Crystal	Space group	Case	Theory	Remark	Result
BaMg2Pb3S6	No. 12	-	r2SCAN meta-GGA	-	average volume per atom 24.8 Å^3/atom
Li2GaBS4	No. 82	at the lattice parameters of Li2ScBS4	r2SCAN meta-GGA	-	lowest Γ-point phonon frequency excluding acoustic modes (imaginary reported as negative) 137.0 cm-1; ⟨ε_∞⟩ 4.764; direction-averaged n(0) 2.183; optical birefringence (extraordinary minus ordinary) 0.115
BaSr2O3	No. 71	-	DFT-LDA	without LO-TO splitting	highest optical phonon frequency at Γ 357 cm-1
Ta8Ag	I4/mmm	-	DFT (PBEsol)	-	lowest Γ-point phonon frequency excluding acoustic modes (imaginary reported as negative) 82.59 cm-1
CuAl2AsSe2	No. 119	-	PET-OMAD-S (machine-learned potential)	-	bulk modulus B 70 GPa
Ag2InGaO4	P-3m1	-	LAK	-	calculated band gap 1.08 eV
AgLa3Y2	P4/mmm	-	mBEEF	-	density of states N(E) averaged over approximately E_F ± 0.2 eV 1.535 states/eV per atom
tetragonal yttrium niobate	No. 88	-	TM	-	E_f -3.30 eV per atom
IrPdCuGa	No. 216	+2% biaxial strain parallel to (001), zero out-of-plane strain	rSCAN	-	density of states N(E) averaged over approximately E_F ± 0.2 eV 0.346 states/eV per atom; mean carrier speed at the Fermi energy 5.791 10⁵ m/s; E(ε) − E(0) 14.19 meV/atom; mean in-plane normal stress in the tension-positive convention 8.175 GPa
Sr2Mg2PdPtSi4	No. 21	under biaxial strain of +0.75% in the (100) plane	r2SCAN meta-GGA	-	maximum first-shell bond length around magnesium 2.627 Å; strain perpendicular to the (100) plane -0.523 %
Ti7Ge	Pm-3	-	rVV10	-	average volume per atom 16.9 Å^3/atom
LaAuZn	No. 187	-	HSE06 hybrid DFT	without LO-TO splitting	highest optical phonon frequency at Γ 159 cm-1
MgCdSeS	No. 25	-	PET-OMAD-S (machine-learned potential)	-	average volume per atom 20.0 Å^3/atom
RaNaSF	No. 129	-	HISS	-	lowest Γ-point phonon frequency excluding acoustic modes (imaginary reported as negative) 60.63 cm-1
Cs2NbOF5	No. 107	-	r2SCAN+D3(BJ)-ATM	-	E_f -3.27 eV per atom
GaAl2Ge	No. 160	-	PET-OMat-S (machine-learned potential)	-	average volume per atom 19.5 Å^3/atom